Simulation summary

We ran r²SCAN on Si2BP [I-42d] and found that its frequency of the strongest IR mode is 733 cm⁻¹, its integrated molar absorption coefficient of the strongest IR band is 976 km/mol, its total IR intensity is 2258 km/mol and its ω<sub>LO</sub>,max is 795 cm⁻¹.

We ran r2SCAN+U and HSE06 on the cesium sodium manganese fluoride Cs<sub>2</sub>NaMnF<sub>6</sub> [C2/m, monoclinic] and found that its frequency of the strongest IR mode is 535 cm⁻¹, its integrated molar absorption coefficient of the strongest IR band is 455 km/mol, its total IR intensity is 1985 km/mol and its ω<sub>LO</sub>,max is 592 cm⁻¹.